Calculated properties

Task: estimate the DFT-PBE result for rutile (titanium dioxide) (+2.4% isotropic strain within the (110) plane).
Answer: harmonic mean of the directional hole effective masses 3.113 m0, strain energy 20.09 meV per atom and mean in-plane stress σ_∥ (positive = tensile) 12.08 GPa
Experiment gives unstrained TiO2 (anatase, I41/amd) a hole mass of 0.8 m_e.

Q: What does DFT-PBEsol give for GeO6Si2 [No. 21] (+2% isotropic strain within the (100) plane)?
A: The cell volume per atom is 14.9 Å³ per atom.

Task: estimate the MEAM (force field) result for CoFe2MnNi8 [No. 25] (+2.4% strain applied along the [010] axis).
Answer: cell volume per atom 11.3 Å³ per atom

Q: What does DFT-r2SCAN give for AlB2GaN4 [No. 38]?
A: The cell volume per atom is 8.2 Å³ per atom.

Task: estimate the PET-OMAD-S (machine-learned potential) result for BiNa6P [No. 187] (+0.75% isotropic strain within the (0001) plane) (remark: without LO-TO splitting).
Answer: highest-frequency Γ mode without LO–TO splitting 213 cm⁻¹

Task: estimate the DFT-PBE result for AgTa3W4 [No. 6] (+1% [010] uniaxial strain, lateral dimensions fixed).
Answer: avg. NN distance r_NN 2.745 angstrom, shortest W nearest-neighbour distance 2.697 angstrom and maximum first-shell W–neighbour separation r_max 3.344 angstrom

Task: estimate the SevenNet-l3i5 (machine-learned potential) result for PbSSeSn [No. 156].
Answer: formation enthalpy -0.44 eV per atom

Q: What does MACE-MPA-0 (machine-learned potential) give for CsRbPtI6 [F-43m]?
A: The cell volume per atom is 44.5 Å³ per atom.

Task: estimate the r2SCAN+rVV10 result for CrN2W [No. 187] (-1% isotropic strain within the (0001) plane).
Answer: theoretical band-gap energy 0.00 eV

Q: What does DFT-PBE give for magnesium oxide (-1.2% isotropic strain within the (001) plane)?
A: The strain energy is 2.936 meV per atom and the mean in-plane stress σ_∥ (positive = tensile) is -3.962 GPa.

Task: estimate the DFT-r2SCAN result for a nanosheet of S3SeW2 (-1% in-plane uniaxial strain perpendicular to the shortest lattice vector) (remark: doubtful).
Answer: ionization potential 5.47 eV

Q: What does DFT-PBEsol give for AlFeLa2O6 [No. 148] (+2.4% strain applied along the [1-100] axis) (remark: doubtful: the cells may be in different spin or electronic states, so their differences needn't come from the stated change)?
A: The cell volume per atom is 11.5 Å³ per atom.

Task: estimate the DFT-r2SCAN result for perovskite GaO3Y.
Answer: density ρ 6.224 g/cm^3, avg. NN distance r_NN 2.035 angstrom, lattice parameter a 5.544 angstrom, lattice parameter b 7.558 angstrom, lattice constant c 5.263 angstrom and avg. NN distance at the Y site (6 neighbors) 2.343 angstrom

Q: What does PBE+D3(BJ) give for TiMoSe4 [Pmma]?
A: The lattice parameter a is 12.42 angstrom, the lattice parameter b is 3.329 angstrom, the lattice constant c is 5.861 angstrom, the density ρ is 6.298 g/cm^3, the avg. NN distance r_NN is 2.529 angstrom and the shortest Ti nearest-neighbour distance is 2.530 angstrom.

Task: estimate the PET-OMat-S+D3(BJ) (machine-learned potential) result for In4SSeTe2 [No. 156] (-3% isotropic strain within the (0001) plane) (remark: without LO-TO splitting).
Answer: highest-frequency Γ mode without LO–TO splitting 253 cm⁻¹

Task: estimate the DFT-r2SCAN result for antifluorite magnesium stannide.
Answer: lowest optical-branch frequency at the BZ center (negative for an imaginary mode) 194.4 cm⁻¹

Q: What does DFT-r2SCAN give for rocksalt yttrium bismuthide?
A: The near-Fermi-level density of states (DOS, window half-width ≈ 0.2 eV) is 0.113 states/eV per atom.

Task: estimate the PET-OMat-S (machine-learned potential) result for N8SnZr5 [No. 216].
Answer: lowest optical-branch frequency at the BZ center (negative for an imaginary mode) 75.05 cm⁻¹

Task: estimate the DFT-PBE result for Nb3O8Ti [No. 12] (-4.5% isotropic strain within the (001) plane).
Answer: lattice parameter a 9.277 angstrom, lattice parameter b 5.686 angstrom, lattice constant c 5.102 angstrom, density ρ 5.609 g/cm^3, avg. NN distance r_NN 2.007 angstrom and shortest Ti nearest-neighbour distance 1.998 angstrom

Q: What does revPBE give for NbPtYZn [No. 6] (remark: doubtful: it includes the strain energy of another functional's geometry)?
A: The formation enthalpy is -0.36 eV per atom.

Q: What does DFT-r2SCAN give for cadmoselite (cadmium selenide) (remark: without LO-TO splitting)?
A: The highest-frequency Γ mode without LO–TO splitting is 184 cm⁻¹.

Task: estimate the DFT (LDA) result for CGe4Si3 [No. 8] (-3.6% isotropic strain within the (001) plane).
Answer: theoretical band-gap energy 0.00 eV

Task: estimate the DFT-r2SCAN result for LiO9VW2 [No. 164].
Answer: highest spin magnetic moment among all atomic sites 0.000 μ_B

Task: estimate the DFT-r2SCAN result for AsBGaSb [No. 160].
Answer: theoretical lowest direct bandgap 1.026 eV